First-principles data

- MoSi₂ (No. 139), unsupported (101) film with a thickness of 0.59 nm, made, 6-atomic-layer slab, both surfaces Si-terminated, unrelaxed spacing of 0.99 Å to the subsurface Mo layer, T = 300 K, transport along [010]: r²SCAN (remark: not checked against measurements) ballistic Landauer conductance per width 4.98 G₀/nm, area-normalized ballistic conductance 0.651 ×10¹⁵ S/m², bulk-normalized ballistic conductance per area 6.01, σ/σ_bulk (same constant τ) 4.38
- gas-phase dissociation NbEtCl4⁺ → NbCl4 + C2H5⁺: ωB97M-V//ωB97X-D3(BJ) (remark: not checked against measurements) dissociation energy at 0 K 0.74 eV
- Cu segregated at the Σ5 (210)[001] symmetric tilt grain boundary in fcc Ir, one segregated atom for every 0.83 nm² of boundary: GGA-PBEsol (remark: only its sign in r2SCAN was checked against measurements; the fracture surfaces are metastable) change in ideal work of separation per segregant atom, Rice-Wang thermodynamic model, segregant at its most favourable site on either fracture surface (negative if embrittling) -1.22 eV
- tetragonal rutile SnO₂, point defect Al_Sn, charge 0, spin 1/2, about C2v symmetry, nucleus: Sn with 6 O at 2.07 to 2.10 Å, 3.67 Å from the atom with the most spin, mean of 2 alike: r2SCAN on HSE06 geometries (remark: the isotropic part lacks core polarization) ¹¹⁹Sn isotropic hyperfine parameter 42.6 MHz, axial hyperfine parameter b(¹¹⁹Sn) in A∥ = a + 2b -0.41 MHz
- amorphous SiO₂ with 4.1 OH per 100 Å² of surface, TiBr4 adsorbed, 1.45 nm² periodic slab model: r2SCAN+rVV10 (remark: one patch of a glass that a learned potential made; the reference surface relaxed to a lower form; the slab has a lower form) minimum Ti(molecule)–O(surface) distance 2.20 Å, relative lengthening of the molecule's most elongated Ti-Br bond upon adsorption 5 %, net Bader charge on the adsorbed molecule 0.00 e
- amorphous InGaZnO_x (In/Ga/Zn molar ratio 2/2/1), Ga atom (bonded to 4 O at 1.84 to 1.86 Å), pristine structure from quench run 5: r²SCAN (remark: such values missed their lab check; a learned potential made the glass) ⁷¹Ga quadrupolar coupling constant C_Q -7.0 MHz, EFG asymmetry parameter η 0.38
- clean ruthenium (0001) surface, reaction Hf(OiPr)4 → C12H27HfO4* + H* (by C-H scission; Hf(OiPr)4 = tetraisopropoxohafnium) at a full inhibitor layer of aniline (bound by aniline → C6H6N* + ½ H2; 1.9 per nm²), 1.57 nm² periodic slab model: r2SCAN+rVV10 (remark: an unconfirmed saddle) r‡(C–H) for the reacting atoms 1.69 Å, r‡(H–Ru) for the reacting atoms 1.67 Å, r‡(C–Ru) for the reacting atoms 2.57 Å
- atomic hydrogen adsorbed on the silicon-terminated (111) surface of C54-phase TiSi₂ precovered with 8.8 silicon atoms per square nanometer, periodic surface cell of 1.36 square nanometres: optB88-vdW//rev-vdW-DF2 (remark: the same calculation in rev-vdW-DF2 missed its lab check on clean surfaces) formation energy E_f with respect to gaseous H₂ -0.20 eV, coverage-induced change in adsorption energy from the clean surface (positive if weaker) 0.05 eV
- CNH adsorbed on the W(110) surface: RPBE//rev-vdW-DF2 (remark: the same calculation in rev-vdW-DF2 missed its lab check) formation energy taking CH₄(g), NH₃(g) and H₂(g) as reference states 1.13 eV
- 4H-SiC, (Va_Si + P_Si) complex, 4H polytype, charge -2, spin 1/2, on the hexagonal site of Si and the quasi-cubic site of Si, about C1 symmetry, nucleus: Si with 4 C at 1.83 to 1.91 Å, 1.83 Å from the atom with the most spin, the lower in isotropic coupling's size of 2 such: HSE06 Voronoi spin population of the atom 0.005 electrons, s contribution to the site's PAW-sphere spin magnetisation -0.003 electrons, integrated p spin density inside the atomic PAW sphere -0.008 electrons, d-projected spin magnetization within the atom's PAW sphere 0.010 electrons
- GaN(0001) with H background coverage around the reaction site, reaction GaCl3(g) + NH2* → NH(GaCl2)* + HCl(g) (exchange with a surface group; the two bonds swap partners) at a surface Ga atom, θ_H = 0.75 ML, neighbouring Ga site occupied by H, cell area 1.05 nm²: r2SCAN+rVV10 (remark: not checked against measurements; the surface rearranged as it relaxed) energy barrier measured from the adsorbed state 1.75 eV, ΔE‡ measured from the infinitely separated reactants -0.75 eV, backward barrier from the adsorbed products 0.03 eV, overall barrier height, largest energy difference between any state and a later, higher one, counting desorption 2.08 eV
- amorphous InGaZnO4 of low density (5.24 g/cm³), In atom (bonded to 5 O; 3.60 Å from the defect) at an O vacancy (charge +2; the missing O was bonded to 2 In, 1 Ga and 1 Zn; nearest metals Zn at 1.9 Å, Ga at 2.0 Å, In at 2.3 Å, In at 3.1 Å and In at 3.6 Å): r²SCAN (remark: not checked against measurements; a learned potential made the glass; includes a lasting rearrangement of the glass; without the cell's charged background, about 0.2 eV higher per unit of positive charge; with the core hole its sign may differ) ΔE_B(In 1s, initial state) with respect to the pristine-film In average -0.11 eV, initial-state In 1s core-level shift (CLS) from the same atom's binding energy in the pristine structure 0.49 eV
- the gas-phase dissociative ionization e⁻ + SeMe(SiH3) → SeMe⁺ + SiH3 + 2 e⁻: PBE0-D3(BJ)//ωB97X-D3(BJ) (remark: not checked against measurements) 0 K thermochemical threshold energy 11.87 eV
- reaction Si(CH3)2(N(C(CH3)(NCH3))(CH3))* → Si(CH3)(N(C(CH3)(NCH3))(CH3))* + CH3* on Ni(111): RPBE//rev-vdW-DF2 (remark: not checked against measurements) surface reaction energy ΔE, each adsorbate in its own cell 0.11 eV
- clean copper (111) surface, MoCl5 adsorbed on a full inhibitor layer of butanethiol (bound by BuSH → C4H9S* + ½ H2; 6.1 per nm²), less one molecule per cell,, A = 1.48 nm², P = 10 Pa: transition-state theory on optB88-vdW//r2SCAN+rVV10 (remark: not checked against measurements; each molecule is taken to wait as the bound ion; it binds more strongly between the inhibitors; the adsorbed precursor is ionized, so this holds only at about one per cell; with estimated vibrations) log10 of the equilibrium fractional coverage of the molecular (non-dissociated) precursor state at 400 °C, ignoring its reactions -1.5
- gallium zinc oxide (amorphous, 5 Ga per 1 Zn), O atom (neighbours Ga at 1.81 Å (which has 3 O), Ga at 1.88 Å (4 O), Ga at 1.97 Å (5 O); 1.96 Å from the defect) at an O vacancy holding one H (charge 0; as H on metal; the missing O was bonded to 3 Ga; nearest metals Ga at 1.6 Å, Ga at 1.7 Å, Ga at 1.9 Å, Zn at 3.2 Å and Ga at 3.3 Å): r²SCAN (remark: a learned potential made the glass; this form is never the stable one in HSE06) atomic s spin population ρ_s in the PAW sphere 0.005 electrons, p component of the local spin magnetization in the PAW sphere 0.080 electrons